Calculated properties

| compound | symmetry | case | functional | result |
|---|---|---|---|---|
| FeNbF₆ | No. 225 | biaxial ε∥ = -0.5%, (001) plane | r²SCAN | spin polarization near EF -100 % |
| ErFe₂Si₂ | No. 139 | biaxial ε∥ = -2%, (001) plane | HSE | spin polarization near EF 9.80 %; largest atomic spin magnetic moment 2.990 Bohr magnetons |